Calculated properties

cubic Ta2WFe [Fm-3m] was studied in DFT (r2SCAN), where its density equals 15.96 g/cm³, its energy above competing phases equals 87 meV/atom, its cohesive energy equals 7.15 eV/atom and its states at Fermi level equals 0.58 per eV per atom.